Calculated properties

Within hybrid DFT (HSE06), the (10-11) face of In6Cu7 (R-3m) (film 8.9 angstroms in thickness) is found to have a workfunction of 4.19 eV.